[r2SCAN+D3(BJ)] Al1 Ga2 In1 Se4 [P3m1], neutral gallium on the indium site (Ga_In) (next to 1 Ga and 3 Se), 48-atom cell, from the pure elements: defect formation enthalpy ΔHf = -0.20 eV
[PET-OMat-S (machine-learned potential)] In3 Pd1 Pt12 [P4/mmm], neutral missing indium atom (v_In) (site 2 of 2), 32-atom cell, from the pure elements: defect formation enthalpy ΔHf = 2.46 eV
[r2SCAN-L] C3 Mo2 Nb1 W3 [P3m1], neutral carbon interstitial (C_i), 36-atom cell, from the pure elements (remark: doubtful: it includes the strain energy of another functional's geometry): defect formation enthalpy ΔHf = 0.85 eV
[hybrid DFT (HSE06)] In1 Ti3 [Pm-3m], neutral titanium on the indium site (Ti_In), 32-atom cell, In-rich (remark: doubtful: it includes the strain energy of another functional's geometry): defect formation enthalpy ΔHf = 0.78 eV
[DFT (r2SCAN)] Al1 Ga3 Sr2 [P-6m2], neutral aluminum interstitial (Al_i), 24-atom cell, from the pure elements: defect formation enthalpy ΔHf = 1.26 eV
[hybrid DFT (HSE06)] C5 Ta2 V1 W2 [I4/mmm], neutral interstitial oxygen atom (O_i), 50-atom cell, from the pure elements (remark: doubtful: it includes the strain energy of another functional's geometry): defect formation enthalpy ΔHf = 2.49 eV
[rMS-RPBEl] Cd2 Mg1 Se6 Zn3 [P3m1], neutral missing selenium atom (v_Se) (site 2 of 6), 36-atom cell, from the pure elements (remark: doubtful: it includes the strain energy of another functional's geometry): defect formation enthalpy ΔHf = 1.93 eV
[r2SCAN+SOC] C2 Ta1 Zr1 [R-3m], neutral interstitial boron atom (B_i), 32-atom cell, from the pure elements: defect formation enthalpy ΔHf = 3.22 eV
[r2SCAN+D3(BJ)] Ga6P3As2Sb [Pm], neutral F interstitial, 24-atom cell, from the pure elements: defect formation enthalpy ΔHf = -1.79 eV
[hybrid DFT (HSE06)] Ga1 O4 Ta1 [Pnc2], neutral tantalum on the gallium site (Ta_Ga), 24-atom cell, from the pure elements: defect formation enthalpy ΔHf = -0.40 eV
[rev-vdW-DF2] Rh1 Ru1 Si2 Sr2 [P-4m2], neutral interstitial boron atom (B_i), 24-atom cell, from the pure elements (remark: doubtful: it includes the strain energy of another functional's geometry): defect formation enthalpy ΔHf = 0.98 eV
[r2SCAN+SOC] In5 Mg1 Se8 [I-4m2], neutral interstitial carbon atom (C_i), 28-atom cell, from the pure elements (remark: doubtful: it includes the strain energy of another functional's geometry): defect formation enthalpy ΔHf = 3.79 eV
[DFT-PBEsol] As1 In8 P6 Sb1 [Amm2], neutral missing indium atom (v_In) (next to 1 As, 2 P and 1 Sb), 32-atom cell, from the pure elements: defect formation enthalpy ΔHf = 2.21 eV
[r2SCAN+D3(BJ)] As4 Hf3 Sr1 [P6_3/mmc], neutral missing arsenic atom (v_As) (next to 6 Hf), 48-atom cell, from the pure elements: defect formation enthalpy ΔHf = 3.32 eV
[DFT-PBEsol] O12 U1 Y6 [R-3], neutral interstitial lithium atom (Li_i), 38-atom cell, from the pure elements: defect formation enthalpy ΔHf = -1.19 eV
[DFT-PBEsol] RuCo2CuAl4 [P4/mmm], neutral Ru vacancy, 32-atom cell, from the pure elements: defect formation enthalpy ΔHf = 1.72 eV
[MACE-MPA-0 (machine-learned potential)] Ca3 Cu1 O6 Rh1 [C2/c], neutral interstitial lithium atom (Li_i), 44-atom cell, from the pure elements: defect formation enthalpy ΔHf = -1.28 eV
[optB88-vdW] Pt5Zn6 [Immm], neutral O interstitial, 33-atom cell, Zn-rich (remark: doubtful: it includes the strain energy of another functional's geometry): defect formation enthalpy ΔHf = -1.07 eV
[MACE-MPA-0+D3(BJ) (machine-learned potential)] Mg1 O4 Sn2 Zn1 [Pm], neutral magnesium on the tin site (Mg_Sn) (site 1 of 2), 32-atom cell, from the pure elements: defect formation enthalpy ΔHf = -2.27 eV
[DFT-PBEsol] Al16 Ru7 Ti6 [Fm-3m], neutral missing ruthenium atom (v_Ru) (site 1 of 2), 29-atom cell, from the pure elements: defect formation enthalpy ΔHf = 1.40 eV
[DFT (LDA)] Nb1 Se3 Te1 W1 [P3m1], neutral missing tellurium atom (v_Te) (site 2 of 2), 48-atom cell, from the pure elements (remark: doubtful: it includes the strain energy of another functional's geometry): defect formation enthalpy ΔHf = 2.64 eV
[hybrid DFT (HSE06)] O9 Sr3 Ta1 Ti2 [P-3m1], neutral missing strontium atom (v_Sr) (site 1 of 2), 30-atom cell, from the pure elements (remark: doubtful: it includes the strain energy of another functional's geometry): defect formation enthalpy ΔHf = 2.88 eV
[PET-OMat-S+D3(BJ) (machine-learned potential)] Cl4 Cs2 I2 Te1 [I4/mmm], neutral missing chlorine atom (v_Cl), 36-atom cell, from the pure elements: defect formation enthalpy ΔHf = 2.28 eV
[DFT (r2SCAN)] Pt9 Sc1 Ti2 [P4/mmm], neutral interstitial boron atom (B_i), 24-atom cell, from the pure elements: defect formation enthalpy ΔHf = 1.03 eV
[DFT-PBEsol] Pb4 S3 Se2 Sn1 [Imm2], neutral lead on the selenium site (Pb_Se) (next to 6 Pb), 30-atom cell, from the pure elements: defect formation enthalpy ΔHf = 2.86 eV
[DFT-PBEsol] La6SiGe2Se3 [C2/m], neutral Si-on-Ge antisite, 36-atom cell, from the pure elements: defect formation enthalpy ΔHf = 0.45 eV
[DFT-PBEsol] beta-KP2SbSe6, neutral missing selenium atom (v_Se) (site 3 of 6), 40-atom cell, from the pure elements: defect formation enthalpy ΔHf = 0.83 eV
[DFT-PBEsol] Ni3 Sb1 [Pm-3n], neutral interstitial nitrogen atom (N_i), 32-atom cell, Ni-rich: defect formation enthalpy ΔHf = 1.32 eV
[SG4] Cd3 S3 Se2 Zn2 [Imm2], neutral interstitial lithium atom (Li_i), 30-atom cell, from the pure elements (remark: doubtful: it includes the strain energy of another functional's geometry): defect formation enthalpy ΔHf = -0.04 eV
[DFT-PBEsol] Ac3 I1 O4 [P4/mmm], neutral oxygen interstitial (O_i), 32-atom cell, from the pure elements: defect formation enthalpy ΔHf = 0.14 eV
[r2SCAN+D3(BJ)] Hf1 Li2 O6 Te1 [R3], neutral missing hafnium atom (v_Hf), 70-atom cell, from the pure elements: defect formation enthalpy ΔHf = 18.23 eV
[r2SCAN+D4] InGaSTe, neutral Te vacancy in a sheet, 36-atom cell, from the pure elements (remark: doubtful: it includes the strain energy of another functional's geometry): defect formation enthalpy ΔHf = 2.61 eV